With r2SCAN+rVV10 shifted to the HSE06 gap, we obtain for SnSrBaSe₄ (Ama2) a direct optical absorption onset E_onset at 1 μm⁻¹ of 2.90 eV, a computed absorption edge offset above E_g of 0.04 eV, a direct optical absorption onset E_onset at 10 μm⁻¹ of 3.26 eV, an α_dir(589 nm) of 0.00 per μm and a maximum theoretical PV efficiency for a 0.5-micrometer-thick absorber (direct absorption only) of 5.7 %.

With r2SCAN+U shifted to the HSE06 gap, we obtain for Tb₂CoS₂O₁₄Te₂ (P1̄) (remark: 4f levels left out) a direct optical absorption onset E_onset at 1 μm⁻¹ of 5.20 eV, a computed absorption edge offset above E_g of 0.46 eV, a direct optical absorption onset E_onset at 10 μm⁻¹ of 6.05 eV, an α_dir(589 nm) of 0.00 per μm and a maximum theoretical PV efficiency for a 0.5-micrometer-thick absorber (direct absorption only) of 0.0 %.

Calculations on CuNaF₂ (R3̄m) with r2SCAN shifted to the HSE06 gap yield a direct optical absorption onset E_onset at 1 μm⁻¹ of 5.66 eV, a computed absorption edge offset above E_g of 2.07 eV, a direct optical absorption onset E_onset at 10 μm⁻¹ of 5.71 eV, an α_dir(589 nm) of 0.00 per μm and a maximum theoretical PV efficiency for a 0.5-micrometer-thick absorber (direct absorption only) of 0.0 %.

Calculations on C₁₃H₁₂O₃ (P2₁) with r2SCAN+rVV10 shifted to the HSE06 gap yield a direct optical absorption onset E_onset at 1 μm⁻¹ of 3.83 eV, a computed absorption edge offset above E_g of 0.07 eV, a direct optical absorption onset E_onset at 10 μm⁻¹ of 3.88 eV, an α_dir(589 nm) of 0.00 per μm and a maximum theoretical PV efficiency for a 0.5-micrometer-thick absorber (direct absorption only) of 0.2 %.